Computed values

| Formula | Space group | Case | Functional | Cell volume per atom [Å³ per atom] |
|---|---|---|---|---|
| Pd2InAl2 | C2/m | - | PET-OMat-S (machine-learned potential) | 18.0 |
| MgLi₂Br₄ | Cmmm | - | r2SCAN | 23.7 |
| GaSb-I | - | +1.5% biaxial strain in the (110) plane | PBEsol | 29.2 |
| InHg₂CuS₄ | Cm | - | MACE-MPA-0 (machine-learned potential) | 24.4 |